## Pt2Al3 (P-3m1), free-standing 0.75 nm diameter [10-10] nanowire, 20 atoms per repeat, as Al12Pt8, 300 K, current along the wire
PBEsol on rescaled r²SCAN geometries results
remark: not checked against measurements; partly reconstructed from the ideal cut; a lower structure may have been missed; gapped, so only thermal carriers conduct and the value is very unsure
ballistic conductance: 0.457 G₀
ballistic conductance per cross-sectional area: 0.0812 ×10¹⁵ S/m²
ratio to the bulk's ballistic conductance per area: 0.167
ratio to the bulk's conductivity (at the same constant relaxation time): 0.0284